Calculated properties

Formula  Space group  Theory  Result
hexagonal LaAgZn3  P6_3/mmc  r2SCAN meta-GGA  real part ε1 of the complex permittivity for 633 nm light -7.7; Im(ε) at 633 nm 17
monoclinic FeNF2  C2/m  r²SCAN+U+rVV10  C46 0.0 GPa
trigonal Ba3CaPt2O9  P-3m1  r2SCAN meta-GGA  Drude plasma frequency 1.33 eV; root mean square (RMS) electron velocity on the Fermi surface 1.37 ×10⁵ m/s; ρ0 × λ 40.4 ×10⁻¹⁶ Ω m²; plasma frequency along the direction where it is lowest 1.25 eV; maximum plasma frequency 1.48 eV; product of bulk resistivity and mean free path (ρ0λ) along the optimal axis 31.3 ×10⁻¹⁶ Ω m²
C10H12N6O2  P21/c  r²SCAN+rVV10  C 2p orbital occupancy per atom 2.7; centre of gravity of the occupied C 2p states with respect to the top of the valence band -5.18 eV; H 1s orbital occupancy per atom 0.6; centre of gravity of the occupied H 1s states with respect to the top of the valence band -6.55 eV; O 2p orbital occupancy per atom 5.0; centre of gravity of the occupied O 2p states with respect to the top of the valence band -3.48 eV
monoclinic NaSr2CrF8  P2_1/c  r²SCAN+U  μ_0M_s 0.21 T
orthorhombic Ca2Ga3Ge  Pmm2  r2SCAN meta-GGA  C11 152 GPa; C12 11.8 GPa; C13 44.0 GPa; C22 87.0 GPa; C23 10.8 GPa; C33 161 GPa
tetragonal Ru2GaAs  P4/mmm  r2SCAN meta-GGA  mean Bader basin volume V_Bader of Ru 15.2 Å3; mean Bader basin volume V_Bader of Ga 11.2 Å3; mean Bader basin volume V_Bader of As 13.2 Å3
rhombohedral Ca2NiPd3  R-3m  r2SCAN meta-GGA  density of states at the Fermi level 0.61 per eV per atom